Simulation summary

VNbO4 (001) surface in C2/m, no. 12, 12.5 Å film / r2SCAN meta-GGA / surface energy per unit area 0.85 J/m2
LiPoO2Br in P21/m, (010) surface, 8.2 Å film / BEEF-vdW (remark: doubtful: it includes the strain energy of another functional's geometry) / surface energy per unit area 0.38 J/m2
MgCd2Hg2Te5 (11-20) surface in R3m, no. 160, 4.6 Å film / r2SCAN meta-GGA / surface energy per unit area 0.20 J/m2
BiTeS (010) surface in C2/m, no. 12, 4.3 Å film / HSE06 hybrid DFT (remark: doubtful: it includes the strain energy of another functional's geometry) / surface energy per unit area 0.16 J/m2
Ru3CoNi2 (010) surface in Cm, no. 8, 6.5 Å film / BEEF-vdW (remark: doubtful: it includes the strain energy of another functional's geometry) / surface energy per unit area 2.65 J/m2
Li2UN2 (11-20) surface in P-3m1, no. 164, 8.6 Å film / HSE06 hybrid DFT (remark: doubtful: it includes the strain energy of another functional's geometry) / surface energy per unit area 1.17 J/m2
ZrFe6Ge6 (10-11) surface in P6/mmm, no. 191, 3.8 Å film / r2SCAN meta-GGA (remark: not the ground state; doubtful) / surface energy per unit area 1.38 J/m2
Sc4HfPd5 (110) surface in P4/mmm, no. 123, 9.2 Å film / r2SCAN meta-GGA / surface energy per unit area 1.33 J/m2
Au3Ag4Sn2 (100) surface in C2/m, no. 12, 8.9 Å film / HSE06 hybrid DFT (remark: doubtful: it includes the strain energy of another functional's geometry) / surface energy per unit area 0.78 J/m2
Ga2Al3O8 (100) surface in C2/m, no. 12, 4.5 Å film / DFT (PBEsol) / surface energy per unit area 1.12 J/m2
RuRh3 (100) surface in I4/mmm, no. 139, 3.8 Å film / DFT (PBEsol) / surface energy per unit area 2.95 J/m2
Ba2SnBi2 (100) surface in P4/mbm, no. 127, 16.8 Å film / DFT-LDA (remark: doubtful: it includes the strain energy of another functional's geometry) / surface energy per unit area 0.55 J/m2
TiAu2Al (110) surface in Fm-3m, no. 225, 11.3 Å film / r2SCAN+SOC / surface energy per unit area 1.38 J/m2
ScHf2Rh4Zn (10-10) surface in R-3m, no. 166, 3.9 Å film / r2SCAN meta-GGA / surface energy per unit area 2.05 J/m2
LaNi9In2 (100) surface in P4/mbm, no. 127, 4.1 Å film / PBEsol+SOC (remark: doubtful: it includes the strain energy of another functional's geometry) / surface energy per unit area 1.89 J/m2
AcOH (110) surface in F-43m, no. 216, 8.3 Å film / HSE06 hybrid DFT / surface energy per unit area 0.68 J/m2